Task: estimate the rev-vdW-DF2 result for Ir_Al in RuAl(100) (Al-terminated, top-plane site) (remark: this method missed its lab check on pure metals).
Answer: formation energy of substitutional Ir on the Al site (referenced to the elemental solids) 2.29 eV and E_seg (vs. equivalent site 5.8 Å deep, negative when this site is preferred) 0.11 eV

Task: estimate the r2SCAN+rVV10 on rescaled rev-vdW-DF2 geometries result for C in place of one Ti atom 0.8 Å below the Si/Ti-terminated TiSi(210) surface (axes b < c < a, C relaxes off the site) (remark: the same calculation in rev-vdW-DF2 missed its lab check on pure metals; run without spin, though it may be magnetic; metastable, as the impurity lies lower away from the site).
Answer: ΔE for host + CH4(g) → host with C in place of one Ti + 2 H2(g) + Ti(s) 5.47 eV and E_seg (vs. equivalent site 5.1 Å deep, negative when this site is preferred) -0.58 eV

Q: What does RPBE on rescaled rev-vdW-DF2 geometries give for Zr_Mo in MoSi2(10-11) (hexagonal, Si termination, site depth 2.4 Å) (remark: the same calculation in rev-vdW-DF2 missed its lab check on pure metals)?
A: The formation energy of substitutional Zr on the Mo site (referenced to the elemental solids) is 0.39 eV and the E_seg (vs. equivalent site 4.6 Å deep, negative when this site is preferred) is 0.15 eV.

Task: estimate the BEEF-vdW on rescaled rev-vdW-DF2 geometries result for the Al-terminated Al3Ti(110) surface with one Al atom at 1.1 Å depth replaced by Pd (remark: the same calculation in rev-vdW-DF2 missed its lab check on pure metals).
Answer: formation energy of substitutional Pd on the Al site (referenced to the elemental solids) -0.10 eV and E_seg (vs. equivalent site 4.0 Å deep, negative when this site is preferred) -0.68 eV

Q: What does r2SCAN+rVV10 on rescaled rev-vdW-DF2 geometries give for In_Al in NiAl(100) (Al-terminated, top-plane site) (remark: the same calculation in rev-vdW-DF2 missed its lab check on pure metals; the clean slab may be magnetic; run without spin, though it may be magnetic)?
A: The substitutional incorporation energy (In source: gaseous InH3 minus 3/2 H2, Al sink: crystalline Al) is -1.92 eV.

Q: What does DFT (r2SCAN) give for substitutional La on the Ta site in amorphous Ta75Si25 (sample mean, one value per site) (remark: not checked against measurements; a learned potential made the glass)?
A: The substitution energy relative to bulk La and bulk Ta is 3.15 eV.

Q: What does PBEsol on r2SCAN geometries give for W on Zr's site in amorphous Cu50Zr50 (mean over sites) (remark: not checked against measurements; a learned potential made the glass; only 1 site gave a value)?
A: The substitution energy relative to bulk W and bulk Zr is 1.29 eV.

Task: estimate the DFT (r2SCAN) result for substitutional Ge on the W site in amorphous W36Si14N50 (sample mean, one value per site) (remark: not checked against measurements; a learned potential made the glass; the glass settled further at some sites).
Answer: substitution energy relative to bulk Ge and bulk W 1.05 eV

Task: estimate the BEEF-vdW on rescaled rev-vdW-DF2 geometries result for Hf_Si in ZrSi2(021) (Si-terminated, top-plane site) (lattice parameters c < a < b) (remark: the same calculation in rev-vdW-DF2 missed its lab check on pure metals).
Answer: formation energy of substitutional Hf on the Si site (referenced to the elemental solids) 1.85 eV and E_seg (vs. equivalent site 5.6 Å deep, negative when this site is preferred) 0.24 eV

Task: estimate the RPBE on rescaled rev-vdW-DF2 geometries result for Br substituted for one Si atom in the top plane of the Si-terminated C49-TiSi2(021) surface (a shortest, c intermediate, b longest axis, Br relaxes off-site) (remark: the same calculation in rev-vdW-DF2 missed its lab check on pure metals; the real surface would probably be partly covered by its own adatoms).
Answer: substitution energy of Br for Si (Br referenced to gas-phase HBr minus ½ H2, Si to solid Si) -1.24 eV and E_seg (vs. equivalent site 5.4 Å deep, negative when this site is preferred) -4.69 eV

Q: What does RPBE on r2SCAN geometries give for substitutional Bi on the Ru site in amorphous Ru80P20 (sample mean, one value per site) (remark: not checked against measurements; a learned potential made the glass)?
A: The substitution energy relative to bulk Bi and bulk Ru is 1.55 eV.

Q: What does r2SCAN+rVV10 on rescaled rev-vdW-DF2 geometries give for Nb_Si in NbSi2(10-12) (Si-terminated, top-plane site) (remark: the same calculation in rev-vdW-DF2 missed its lab check on pure metals)?
A: The formation energy of substitutional Nb on the Si site (referenced to the elemental solids) is 1.89 eV and the E_seg (vs. equivalent site 4.1 Å deep, negative when this site is preferred) is 0.02 eV.

Q: What does RPBE on rescaled rev-vdW-DF2 geometries give for Ru(10-11) with one Ru atom 4.4 Å below the surface replaced by W (remark: the same calculation in rev-vdW-DF2 missed its lab check on pure metals)?
A: The formation energy of substitutional W on the Ru site (referenced to the elemental solids) is -0.26 eV.

Q: What does r2SCAN+rVV10 on rescaled rev-vdW-DF2 geometries give for a substitutional scandium impurity on a host site 4.5 Å below the stepped (211) face of rhodium (remark: the same calculation in rev-vdW-DF2 missed its lab check on pure metals; the slab may have a lower magnetic state)?
A: The formation energy of substitutional Sc on the Rh site (referenced to the elemental solids) is -1.95 eV.

Task: estimate the rev-vdW-DF2 result for In substituted for one N atom in the top plane of the N-terminated ε-TaN(10-11) surface (optimized geometry has In off its nominal site) (remark: this method missed its lab check on pure metals; metastable, as the impurity lies lower away from the site).
Answer: E_f(In_N), In reference InH3(g) − 3/2 H2, removed N to NH3(g) − 3/2 H2 -0.30 eV

Task: estimate the rev-vdW-DF2 result for Si/Ti-terminated Ti5Si3(0001) with one Ti atom 3.8 Å below the surface replaced by Mg (remark: this method missed its lab check on pure metals).
Answer: formation energy of substitutional Mg on the Ti site (referenced to the elemental solids) 1.60 eV

Task: estimate the rev-vdW-DF2 result for Ag substituting for one N atom 2.1 Å below the (100) surface of TiN (remark: this method missed its lab check on pure metals).
Answer: defect formation energy of substitutional Ag at N site, referenced to elemental solid Ag and gaseous NH3 minus 3/2 H2 7.98 eV and E_seg (vs. equivalent site 4.3 Å deep, negative when this site is preferred) -0.13 eV

Task: estimate the PBEsol on r2SCAN geometries result for substitutional Ge on the Ru site in amorphous Ru37Ta37N26 (sample mean, one value per site) (remark: not checked against measurements; a learned potential made the glass; only 2 sites gave a value).
Answer: substitution energy relative to bulk Ge and bulk Ru -0.41 eV

Task: estimate the r2SCAN+rVV10 on rescaled rev-vdW-DF2 geometries result for Zr in place of one W atom 2.2 Å below the W(110) surface (remark: the same calculation in rev-vdW-DF2 missed its lab check on pure metals).
Answer: formation energy of substitutional Zr on the W site (referenced to the elemental solids) 0.10 eV and E_seg (vs. equivalent site 4.4 Å deep, negative when this site is preferred) 0.07 eV

Task: estimate the DFT (r2SCAN) result for substitutional In on the Ru site in amorphous Ru50Ti50 (sample mean, one value per site) (remark: not checked against measurements; a learned potential made the glass).
Answer: substitution energy relative to bulk In and bulk Ru 0.66 eV

Task: estimate the RPBE on rescaled rev-vdW-DF2 geometries result for substitutional Ir at the Ta site 0.8 Å below the Si-terminated TaSi2(10-12) surface (remark: the same calculation in rev-vdW-DF2 missed its lab check on pure metals).
Answer: formation energy of substitutional Ir on the Ta site (referenced to the elemental solids) -0.22 eV and E_seg (vs. equivalent site 4.2 Å deep, negative when this site is preferred) -1.26 eV

Q: What does rev-vdW-DF2 give for Mn in place of one Cu atom 5.4 Å below the Cu(100) surface (remark: this method missed its lab check on pure metals)?
A: The substitutional incorporation energy of an isolated Mn atom, with the displaced Cu placed in solid Cu is -3.45 eV.

Task: estimate the BEEF-vdW on rescaled rev-vdW-DF2 geometries result for the Zr_Co defect 0.9 Å beneath the Co/Si-terminated (100) surface of CoSi (optimized geometry has Zr off its nominal site) (remark: the same calculation in rev-vdW-DF2 missed its lab check on pure metals; the clean slab may be magnetic; run without spin, though it may be magnetic; a host atom moved far off its site).
Answer: E_f(Zr_Co) vs. solid Zr and FM bulk Co -0.02 eV

Q: What does r2SCAN+rVV10 on rescaled rev-vdW-DF2 geometries give for Zr in place of one Ti atom 1.3 Å below the Al-terminated γ-TiAl(110) surface (indices of the four-atom cell) (remark: the same calculation in rev-vdW-DF2 missed its lab check on pure metals; the slab may have a lower magnetic state)?
A: The formation energy of substitutional Zr on the Ti site (referenced to the elemental solids) is 0.02 eV and the E_seg (vs. equivalent site 4.2 Å deep, negative when this site is preferred) is -0.09 eV.

Q: What does RPBE on rescaled rev-vdW-DF2 geometries give for a single H-for-Ni substitution in the top atomic plane of a ferromagnetic Ni(100) slab (H at the side of the vacancy, vacancy formation included) (remark: the same calculation in rev-vdW-DF2 missed its lab check on pure metals)?
A: The E_f(H_Ni) with μ_H = ½ E(H2, g) and μ_Ni from ferromagnetic bulk Ni is 0.21 eV and the E_seg (vs. equivalent site 5.2 Å deep, negative when this site is preferred) is -1.14 eV.

Q: What does BEEF-vdW on rescaled rev-vdW-DF2 geometries give for Al(111) with one Al atom 4.7 Å below the surface replaced by Pd (remark: the same calculation in rev-vdW-DF2 missed its lab check on pure metals)?
A: The formation energy of substitutional Pd on the Al site (referenced to the elemental solids) is -1.40 eV.

Q: What does RPBE on rescaled rev-vdW-DF2 geometries give for the Ag_Ni defect 0.1 Å beneath the Ni/Si-terminated (010) surface of NiSi (lattice parameters b < a < c) (remark: the same calculation in rev-vdW-DF2 missed its lab check on pure metals)?
A: The E_f(Ag_Ni) vs. solid Ag and FM bulk Ni is 0.72 eV and the E_seg (vs. equivalent site 5.0 Å deep, negative when this site is preferred) is -1.63 eV.

Task: estimate the RPBE on rescaled rev-vdW-DF2 geometries result for the Zr_Al defect 2.1 Å beneath the Al/Co-terminated (110) surface of CoAl (remark: the same calculation in rev-vdW-DF2 missed its lab check on pure metals).
Answer: formation energy of substitutional Zr on the Al site (referenced to the elemental solids) 0.60 eV and E_seg (vs. equivalent site 4.1 Å deep, negative when this site is preferred) -0.27 eV

Q: What does rev-vdW-DF2 give for Sc in place of one Pd atom 1.9 Å below the Pd(100) surface (remark: this method missed its lab check on pure metals)?
A: The formation energy of substitutional Sc on the Pd site (referenced to the elemental solids) is -3.97 eV and the E_seg (vs. equivalent site 3.9 Å deep, negative when this site is preferred) is -0.21 eV.

Q: What does PBEsol on r2SCAN geometries give for substitutional Ti on the Cu site in amorphous Cu50Zr50 (sample mean, one value per site) (remark: not checked against measurements; a learned potential made the glass)?
A: The substitution energy relative to bulk Ti and bulk Cu is 0.79 eV.

Q: What does PBEsol on r2SCAN geometries give for substitutional La on the Ta site in amorphous Ta39Al14N47 (sample mean, one value per site) (remark: not checked against measurements; a learned potential made the glass)?
A: The substitution energy relative to bulk La and bulk Ta is 0.89 eV.

Task: estimate the RPBE on r2SCAN geometries result for substitutional In on the Zr site in amorphous Zr41Si11N48 (sample mean, one value per site) (remark: not checked against measurements; a learned potential made the glass).
Answer: substitution energy relative to bulk In and bulk Zr 4.06 eV